| Formula | Symmetry | Case | Method | Remark | Result |
|---|---|---|---|---|---|
| S₂SeSn₃ | Immm | (100) plane strained biaxially by -3% | PBEsol | - | longest distance from S to its first shell of neighbours 2.873 Å; strain normal to the (100) plane 2.500 % |
| La₄OS₅ | Cm | (001) plane strained biaxially by -2.4% | PBE | - | longest distance from S to its first shell of neighbours 3.424 Å; strain normal to the (001) plane 2.691 % |
| scandium(III) sulfide | C2/m | -1% [010] uniaxial strain | PBE | - | longest distance from S to its first shell of neighbours 2.651 Å; mean transverse strain 0.228 % |
| ordered GeS₀.₅Se₀.₅ | Pmn2₁ | (010) plane strained biaxially by -1% | rev-vdW-DF2 | - | longest distance from S to its first shell of neighbours 2.483 Å |
| S₈TaW₃ | Pmm2 | (010) plane strained biaxially by -3% | r2SCAN+D3(BJ) | - | longest distance from S to its first shell of neighbours 2.426 Å; strain normal to the (010) plane 0.943 % |
| ordered PdTe₀.₅Se₀.₅S | P2₁ | at a pressure of 6 GPa | rVV10 | - | longest distance from S to its first shell of neighbours 2.598 Å; change in volume -13.59 % |
| MoS₅Ti | Pmn2₁ | - | PBEsol | doubtful: the cell's symmetry or starting geometry may have kept it from a lower structure | longest distance from S to its first shell of neighbours 2.488 Å |
| Ga₃S₂Se | C2/m | (010) plane strained biaxially by -0.8% | PBE+D3(BJ) | - | longest distance from S to its first shell of neighbours 2.357 Å; strain normal to the (010) plane 0.318 % |